DFT results

Task: estimate the PBE0-D3(BJ)//ωB97M-V result for the gas-phase reaction Ni(EtCp)2 → NiH(EtCp) + cyclo[C(CHCH3)CHCHCHCH] (remark: the same calculation in ωB97M-V missed its lab check on main-group barriers; the saddle lies below the separated products; a bond opens before this saddle, over an unknown barrier).
Answer: activation enthalpy of an individual reaction step at 298 K 223.6 kJ mol⁻¹

Task: estimate the optB88-vdW//rev-vdW-DF2 result for H–Si bond cleavage in adsorbed SiH on Ir(211), leaving H* and Si* (remark: not checked against measurements).
Answer: ΔrE for separately adsorbed species -0.31 eV

Q: What does DFT (r2SCAN) give for an O atom (bonded to 2 In, 1 Ga and 1 Zn; to 1 In, 1 Ga and 1 Zn without the defect; 2.54 Å from the defect) at an O vacancy (charge 0; the missing O was bonded to 1 In, 2 Ga and 1 Zn; nearest metals Ga at 1.6 Å, In at 1.6 Å, Zn at 1.9 Å, Ga at 3.2 Å and Ga at 3.2 Å) in amorphous 1:2:1 indium-gallium-zinc oxide (remark: not checked against measurements; a learned potential made the glass; includes a lasting rearrangement of the glass; with the core hole its sign may differ)?
A: The initial-state ΔBE(O 1s) vs. the O mean in the defect-free film is -0.18 eV and the initial-state ΔBE(O 1s) vs. the same atom without the defect is 0.38 eV.

Task: estimate the rev-vdW-DF2 result for Al(N(CH3)2)Cp adsorbed on Al/Ir-terminated IrAl(110).
Answer: net adsorbate charge (Bader partitioning of the electron density) 0.34 e, work-function difference between the surface with and without the adsorbate, one adsorbate per 1.02 nm² -1.01 eV and highest adsorbate normal-mode frequency (harmonic approximation) 3069 1/cm

Q: What does a collision-limit estimate on ωB97M(2)//PBE0-D3(BJ) give for the gas-phase reaction TiCpCl3 → TiCl3 + Cp (remark: not checked against measurements)?
A: The log10 of the upper limit to the high-pressure-limit rate constant (s⁻¹) at 200 °C is -15.5, the log10 of the upper limit to the high-pressure-limit rate constant (s⁻¹) at 300 °C is -9.2 and the log10 of the upper limit to the high-pressure-limit rate constant (s⁻¹) at 400 °C is -4.8.

Q: What does HSE06 ΔSCF on r2SCAN+rVV10 geometries give for a surface Al atom (bonded to 5 O; 1.4 Å below the adsorbate-free surface's top heavy atom) beside intact adsorbed PF5 on hydroxylated α-Al2O3(0001), with 15.3 bridging OH per nm² (coverage 0.73 per nm²) (remark: its lab check passed, but had no case like this; its calibration, in a metal, may not carry over; at best metastable, as a reacted form is lower; a bond of the surface opens)?
A: The EB(Al 2p3/2) (adsorbate-free surface E_vac = 0, calibrated to one experimental line) is 77.99 eV.

Q: What does ωB97M(2) with measured sublimation enthalpies give for deposition of solid Mo from gaseous MoCl4 and HCHO by MoCl4 + 2 HCHO → Mo + 2 CO + 4 HCl, with all other species gaseous (remark: the same calculation in ωB97M-V missed its lab check)?
A: The heat of reaction at 298 K (ΔH) is -0.36 eV.

Q: What does rev-vdW-DF2//r2SCAN+rVV10 give for the reaction O-H* + Ru(PhEt)(Et-chd) → O-Ru(PhEt)(Et-chd·H)* (Ru(PhEt)(Et-chd) = (1-ethyl-1,4-cyclohexadiene)(ethylbenzene)ruthenium) at a full inhibitor layer of trimethoxy(propyl)silane (bound by Si(nPr)(OMe)3 + H* → SiC5H13O2* + CH4O; 2.8 per nm²), less one molecule per cell, on amorphous SiO2 with 4.1 OH/nm² (1.45 nm² surface unit cell) (remark: not checked against measurements; one patch of a glass that a learned potential made; the slab has a lower form)?
A: The reaction energy with the products still adsorbed, referenced to the separated reactants is 0.23 eV.